HISS predicts that AlY4Cl5(010) (C2/m) (5.6 Å thick film) has a density of states N(E) averaged over approximately E_F ± 0.2 eV of 0.549 states/eV per atom.
r²SCAN gives a (100)-oriented film of Nb4SiBi2 (film thickness ~10 Å, plane indexed on the ordered lattice, Ta replacing the outermost Nb atoms) a density of states N(E) averaged over approximately E_F ± 0.2 eV of 0.625 states/eV per atom.
LDA predicts that Al2BaGe2(100) (I4/mmm) (4.3 Å thick film) (remark: doubtful) has a density of states N(E) averaged over approximately E_F ± 0.2 eV of 0.708 states/eV per atom.
GGA-PBEsol gives B19 PtTi(110) (Pmma) (8.2 Å thick film) a density of states N(E) averaged over approximately E_F ± 0.2 eV of 0.909 states/eV per atom.